Simulation summary

[HISS] carbon (Fd-3m), substitutional chlorine, net spin 3 μB at charge 0 and 2 μB at charge -1 (remark: the spin is unsure): total mass-weighted distortion ΔQ (0/-1) = 1.07 amu^½ Å, max. atomic displacement, 0/-1 = 0.13 Å
[rev-vdW-DF2] BH2 on Ru(10-15) with 2.4 Me-amd nm⁻² preadsorbed, 1.69 nm² cell, Me-amd: N,N'-dimethylacetamidinate (remark: this method missed its lab check on clean surfaces; the clean surface's cell may differ in width): adsorption energy relative to that on the clean surface (positive = destabilized) = 0.28 eV
[ωB97M-V//ωB97X-D3(BJ)] entrance-channel complex of the protolysis RuF5(g) + (CH3)2NNH2(g) → Ru(CH3N(CH3)NH)F4(g) + HF(g), quartet (remark: not checked against measurements; spin-contaminated): ΔH(298 K) relative to separated reactants = -190.7 kJ/mol
[PBEsol on HSE06 geometries] gallium monoarsenide, arsenic-vacancy pair (As_Ga–V_Ga), charge 0, spin 1/2, about C1 symmetry (remark: probably depends on the cell's size): total spin population on the As atoms = 0.83 electrons, total spin population on the Ga atoms = 0.17 electrons
[r2SCAN on HSE06 geometries] alpha-Al2O3 (R-3c), C on Al's site next to Ca on Al's site, charge -3, spin 1/2, about C1 symmetry, nucleus: Al with 3 O at 1.77 to 1.86 Å and 1 C at 2.04 Å, 2.04 Å from the atom with the most spin (remark: the sign means little, as η is near 1): ²⁷Al nuclear quadrupole coupling constant (NQCC) = 5.98 MHz
[ωB97M-V without VV10//ωB97X-D3(BJ)] gaseous PtHMe(cod), name: (1,5-cyclooctadiene)hydrido(methyl)platinum: total dipole moment = 4.06 D
[PBEsol on HSE06 geometries] monoclinic zirconium(IV) oxide, chlorine-gallium pair (Cl_O–Ga_Zr), charge -1, spin 1/2, on the O site with 3 Zr at a mean 2.09 Å, about C1 symmetry, nucleus: Zr with 7 O at 2.05 to 2.30 Å, 5.64 Å from the atom with the most spin (remark: hardly checked against measurements for such a metal; this charge is never the stable one; the orbital term is left out, and may be large; the isotropic part lacks core polarization): axial hyperfine parameter b of ⁹¹Zr (defined by A∥ = a + 2b) = 0.56 MHz
[r²SCAN] amorphous indium gallium zinc oxide with an atomic ratio of In:Ga:Zn = 2:1:3, O atom (bonded to 1 In, 1 Ga and 1 Zn; to 1 In, 1 Ga and 2 Zn without the defect; 3.43 Å from the defect) at interstitial H (charge +1; as a hydroxyl; nearest metals Zn at 2.4 Å, Zn at 2.5 Å, Zn at 2.6 Å, Ga at 2.9 Å and Zn at 3.2 Å) (remark: such values missed their lab check; a learned potential made the glass; includes a lasting rearrangement of the glass): ¹⁷O quadrupole coupling constant (C_Q) = 4.49 MHz, quadrupole asymmetry parameter η = 0.11
[ωB97M-V//ωB97X-D3(BJ)] gas-phase dissociation In(OH)(Me-amd)2⁺ → In(OH)(Me-amd)⁺ + Me-amd, Me-amd: N,N'-dimethylacetamidinato (remark: not checked against measurements): dissociation energy (T = 0 K) = 2.40 eV
[r2SCAN+rVV10] Y substituting for Hf paired with an O vacancy at the 180° domain wall on (100) in polar orthorhombic (Pca2₁) HfO2, with the tetragonal pattern reversed and the polar layers in register, charge +1, defect at (0, 0, 0) and (-0.25, -0.25, -0.25) of the non-polar parent's cell, 3-fold O site, one defect per 51 Å² of wall (remark: the defect changes its form as the wall passes): distance from Y to its nearest bonded neighbor in the preferred domain = 2.23 Å, Bader charge on Y in the energetically favoured domain = 2.26 e
[ωB97M-V//r2SCAN+rVV10 with a CCSD(T) cluster correction] Si0.5Ge0.5(100), with OH on each dimer's Si and H on its Ge, on alternate sides of the row, reaction O-H* + InMe3 → O-InMe2* + CH4 (first ligand exchange), 1.22 nm² cell (remark: not checked against measurements; one random arrangement of the alloy): E_ads before reaction (negative = bound) = -1.07 eV, overall reaction energy, from separated reactants to separated products = -1.54 eV, E(adsorbed products) − E(separated reactants), before desorption = -1.63 eV, energy of desorption of the gaseous product = 0.09 eV
[r2SCAN+rVV10] GaN with 8.33% cation-site In doping in the layered-hexagonal (h-BN-type) phase, layers held planar, clamped to the wurtzite phase's (0001) plane at +1% biaxial strain, one quasi-random Ga44In4N48 cell (remark: not checked against measurements): lattice constant a = 3.239 Å, lattice constant c = 5.004 Å
[HSE06-D3(BJ)//r2SCAN+rVV10] α-cristobalite SiO2(101) with 4.9 single silanols per nm², reaction O-Hf(C5H5)(NMe2)2* + N2H4 → O-Hf(C5H5)(NMe2)(NHNH2)* + HNMe2 (co-reactant's ligand exchange; following O-H* + HfCp(NMe2)3 → O-Hf(C5H5)(NMe2)2* + HNMe2; the grafted Hf is bonded to one O of the surface), 1.63 nm² cell (remark: r2SCAN+rVV10 missed its lab check on barriers; a lower path may exist): activation energy from the adsorbed state = 1.42 eV, energy of the transition state above the separated reactants = 0.54 eV, E_a,rev (from adsorbed products) = 1.07 eV
[r2SCAN on r2SCAN+rVV10 geometries] non-crystalline La2Si2O7, reaction La-O + NH3 → La-NH2 + H-O of one molecule with one La-O bond, at one 2.68 Å bond picked as typical, with the attacked La bonded to 7 O, and the leaving O to 1 Si and 3 La at angles of 88°, 102° and 105° to the bond (remark: the same calculation in r2SCAN+rVV10 missed its lab check on reaction energies; a learned potential made the glass; other bonds change too; the search is unsure in glasses with a metal; includes a lasting rearrangement of the glass): reaction energy ΔE referenced to the isolated molecule and the bare glass, negative if favorable = 1.61 eV
[HSE] Si dangling bond (backed by two O and one Si) with Al in place of the Si near the interface of SiO2 on Si(001) (model 2), 0.9 Å into the amorphous SiO2 from interface 1 (remark: one site in one model; one charge is only metastable; the defect moves or rebonds away from this site; the carrier is trapped on other atoms nearby; this method missed its lab check): ε(-1/-2) − E_VBM, Si = 1.41 eV
[RPBE//r2SCAN+rVV10] F-modified AlN(0001) surface (3 F per 4 top Al) after exchanging 1.0 N per nm² for 3 F each, reaction N(surface) + 3/2 F2(g) → 3 F(surface) + 1/2 N2(g), 1.00 nm² cell (remark: not checked against measurements; a rebuilt layer, which a real surface needn't reach; the polar slab has an unscreened field): average ΔE of reaction over the coverage range from zero to the present coverage = -10.48 eV
[r2SCAN+rVV10] orthorhombic diantimony triselenide (Pnma), antimony-site silver, on the 4c site with 6 Se neighbours at a mean 2.95 Å: minimum Ag–Se interatomic distance in charge state +1 = 2.66 Å, distance of the Ag atom from the lattice site, charge +1 = 0.47 Å, minimum Ag–Se interatomic distance in charge state 0 = 2.68 Å, distance of the Ag atom from the lattice site, charge 0 = 0.97 Å, minimum Ag–Se interatomic distance in charge state -1 = 2.64 Å, distance of the Ag atom from the lattice site, charge -1 = 0.67 Å
[LAK ΔSCF on r2SCAN geometries] amorphous SiO2 capacitor with Mo(110) electrodes and 1.8 excess O atoms per nm², O atom (bonded to 1 B at 1.39 Å, 1 Si at 1.64 Å and 1 Mo at 2.38 Å; bonded to the added B; 2.3 Å into the amorphous SiO2 from the electrode's outer plane) at interstitial B (1.7 Å into the amorphous SiO2 from the electrode's outer plane) in a stack (remark: atoms' shifts narrowly missed their lab check; one small model of the interface; the stack has a lower, rebuilt form; includes a wider rearrangement of the stack; the oxide's binding energies are probably too high): O 1s CEBE (zero at E_F, scale calibrated to one measured line) = 532.48 eV
[r²SCAN] zirconium (P63/mmc), in shear on (0001) along [1-100], other stresses relaxed: relative change in shear-plane spacing at 17.5% shear strain = 0.4 %, relative change in shear-plane spacing at 19.2% shear strain = 0.5 %, relative change in shear-plane spacing at 21% shear strain = 0.5 %
[HISS] nitrogen vacancy near the SiO2/GaN(1-100) interface, 3.3 Å into the GaN from interface 1, total charge +1, reaction: the N vacancy + H2 → 2 H on its cations (remark: one path at one site in one model; not checked against measurements): forward activation energy = 0.19 eV, reverse energy barrier = 1.41 eV, reaction energy, ΔE = -1.22 eV
[RPBE//r2SCAN+rVV10] bulk crystalline LaF3 (P-3c1), etch reaction LaF3(s) + 3 Hacnac(g) → La(acnac)3(g) + 3 HF(g) (acnac = 4-iminopent-2-en-2-olate) (remark: only r2SCAN+rVV10 has a lab check's verdict): overall reaction energy per removed atom = 3.58 eV
[rev-vdW-DF2] otherwise H-covered Si(001)-2×1, band of the Ge-Si stretch of SiH3 bonded to Ge (one mode per cell) at the reacting site after the step SiH3Cl(g) → SiH3* + Cl* (at neighbouring atoms of two dimers in one row (bare Ge and bare Ge)), 2.4 nm² cell (remark: the product may have lower forms): harmonic vibrational frequency = 336 cm^-1
[PW6B95-D3(BJ)//ωB97X-D3(BJ)] product complex (PC) of the gas-phase protolysis reaction WF6 + CH3C(O)OH → W(CH3C(O)O)F5 + HF, singlet (remark: not checked against measurements): ΔH(298 K) relative to separated reactants = 15.6 kJ/mol
[rev-vdW-DF2] CH3NCCH on the Al/Cu-terminated (101) facet of the θ phase of CuAl2 (remark: this method missed its lab check): reaction energy to form it from the gases CH4, NH3 and H2 = 3.74 eV
[harmonic transition-state theory on rev-vdW-DF2] splitting of surface-bound N2H4 into 2 surface-bound NH2 fragments on the (321) face of molybdenum already carrying 2.7 CH2CHCH2 per square nanometer, 1.11 nm² cell (remark: this method missed its lab check on clean surfaces' barriers; the layer rearranges into a higher form than its reference, and a lower one may exist): lg(k_fwd/s⁻¹) at 200 °C = 12.8, lg(k_fwd/s⁻¹) at 300 °C = 13.0, lg(k_fwd/s⁻¹) at 400 °C = 13.1
[HSE] hexagonal lanthanum sesquioxide, aluminum-zirconium pair (Al_La–Zr_La), charge 0, spin 1/2, about Cs symmetry, nucleus: La with 7 O at 2.39 to 2.74 Å, 3.54 Å from the atom with the most spin, mean of 2 alike (remark: hardly checked against measurements for such a metal; this charge is never the stable one; the isotropic part lacks core polarization): lanthanum-139 principal hyperfine constant closest to zero = -3.38 MHz, intermediate-magnitude principal value of the ¹³⁹La hyperfine tensor = -4.19 MHz, largest-magnitude principal value of the HFC tensor A(¹³⁹La) = 7.21 MHz
[r2SCAN+rVV10] wurtzite-type AlN with zinc substituted on 16.7% and hafnium on 16.7% of the cation sites, (0001) film at +1% biaxial strain, one quasi-random Al32Zn8Hf8N48 cell, lowest unconstrained path found for polarization reversal in 48 formula units: volume per cation site (TS) = 22.81 Å3, lattice parameter ratio c/a of the transition-state structure = 1.541, calculated electronic band gap (at the transition state) = 2.25 eV
[GGA-PBEsol] Ruddlesden-Popper Sr5Ti4O13 with 2 La for Sr and 2 Na for Sr in 2 formula units, lowest arrangement found, stress-free, space group Cc, the ideal Ruddlesden-Popper cell's axes a ≤ b (remark: not checked against measurements; the cell is polar, so this may be a frozen ferroelectric's response; its symmetry isn't settled; includes local shifts around the defects): P_ion (formal charges) = 1.9 μC/cm2
[ωB97X-D3(BJ)] product complex in the Al(SiCl3)(CH3)Cl + SiCl3CH3 silylation channel of the gas-phase Al(CH3)2Cl + Si2Cl6 reaction, singlet: Si–C distance (bond formed in the reaction) = 1.83 Å, silicon-carbon bond order from Mayer analysis for the bond that the reaction forms = 1.22
[HSE06 on r2SCAN geometries] SiC (P63mc), recoiling C atom, 4H polytype, on one of the polytype's inequivalent sites, bonded to 4 Si, 192-atom cell at 0 K, kicked about 3° off the line of one of its bonds, away from that neighbour, 68° from pointing at a bonded neighbour, 112° from the c axis, on a line that passes 1.6 Å from the Si atom 3.2 Å ahead, one trajectory after a recoil of 22.6 eV (remark: not checked against measurements): stored energy of the relaxed damage = 11.86 eV
[HSE06 (partly with r2SCAN force constants) + T-matrix and Boltzmann transport] IGZO (R3m), zinc-site cobalt, ordered model, neutral, 3 unpaired electrons, 1e20 defects/cm³, averaged over directions (remark: the same calculation in r2SCAN missed its lab check; leaves out scattering by the defect's spin or reorientation; the real, disordered material conducts heat much less well): κ_lat(200 K) = 42.8 W m-1 K-1, κ_lat(400 K) = 17.1 W m-1 K-1, κ_lat(600 K) = 10.6 W m-1 K-1
[PBEsol on HSE06 geometries] gallium mononitride, calcium-iron pair (Ca_Ga–Fe_Ga), charge 0, spin 2, about Cs symmetry, nucleus: Ca with 4 N at 2.21 to 2.28 Å, part of the defect, 3.15 Å from the atom with the most spin: eQV_zz/h for ⁴³Ca = -1.55 MHz, spin density integrated over the atom's Voronoi cell = 0.006 electrons